α-cristobalite SiO₂ cut along the (101) plane and hydroxylated to 4.9 Q³ Si–OH groups per nm², etch step (*O)3ZrF + HF(g) → (*O)2ZrF2···*OH (HF adding across the Zr-O back bond; Zr in place of the reacting Si atom), 1.63 nm² cell / r2SCAN+rVV10 (remark: this method missed its lab check on barriers; a lower path may exist) / transition-state energy (relative to the separated reactants) -0.54 eV / reverse barrier 0.41 eV
a shorted capacitor of tetragonal (P4mm) PbTiO3 (001) between Pt(001) electrodes, 17 cation planes thick, ending in PbO, fcc Pt strained to fit the film, abrupt single-domain model, with La in place of all the outermost cations at its top interface, polarized toward the top interface / RPBE on r2SCAN+rVV10 geometries (remark: the same calculation in HSE06 missed its lab check; carriers spilled into the film in r2SCAN+rVV10, so barriers and fields reflect a pinned band edge, not the interface) / electron barrier (interface that the polarization points away from) 0.96 eV / electron barrier (interface that the polarization points toward) -0.40 eV / hole barrier (interface that the polarization points away from) 0.74 eV / hole barrier (interface that the polarization points toward) 2.09 eV
ZB Al₀.₆₇Sc₀.₃₃N:Ca,O (2.08% of cations replaced by Ca, 2.08% of anions by O), stress-free, one quasi-random Al31Sc16CaN47O cell / DFT (LDA) (remark: not checked against measurements) / energy relative to the wurtzite phase 115.8 meV per formula unit
monoclinic HfO₂ (P2₁/c, #14), native Hf interstitial, net spin 1 μB at charge +1 and 0 μB at charge 0, in a metastable form at charge +1 / DD-r2SCAN (remark: such values missed their lab check) / emission width at 0 K (electron capture at charge +1) 0.42 eV
amorphous In-Zn oxide (In:Zn = 1:5), O atom (bonded to 1 In and 3 Zn; 3.20 Å from the defect) at interstitial H (charge +1; as a hydroxyl; nearest metals Zn at 2.4 Å, Zn at 2.5 Å, Zn at 2.6 Å, Zn at 2.6 Å and Zn at 2.7 Å) / HSE06 on r2SCAN geometries (remark: such values missed their lab check; a learned potential made the glass; includes a lasting rearrangement of the glass) / quadrupole coupling C_Q of ¹⁷O -2.95 MHz
free-standing Hf₀.₅Zr₀.₅O₂ slab (parent phase: polar orthorhombic Pca21, orientation: (100), cation layers: 2), polar axis c, Hf and Zr in alternate planes, in-plane lattice relaxed, with areas as cut, bare, faces named by its polarization as cut / LDA on r2SCAN+rVV10 geometries (remark: not checked against measurements; the film left that phase as it relaxed, and what it became depends on the search) / excess energy per surface area (mean of both faces, relative to the crystal) 1.023 J/m² / energy relative to the bulk monoclinic (P21/c) phase 857.4 meV per cation / vacuum level at the polarization's positive face minus that at its negative face 0.00 eV
isolated neutral Mo–Hg atom pair, lowest electronic state found, relative to the separate atoms / scalar-relativistic LDA (remark: not checked against measurements) / interaction energy (0.9 Å apart) 435.0 eV / interaction energy (1 Å apart) 269.6 eV / interaction energy (1.1 Å apart) 171.2 eV / interaction energy (1.2 Å apart) 111.0 eV / interaction energy (1.3 Å apart) 73.34 eV / interaction energy (1.4 Å apart) 49.07 eV
clean Mo(110), reaction N2H4 → NHNH2* + H* (dissociative adsorption), 1.12 nm² cell / RPBE//r2SCAN+rVV10 (remark: not checked against measurements) / adsorption energy before reaction (negative if bound) -0.92 eV / reaction energy (from the separated reactants to the product) -2.02 eV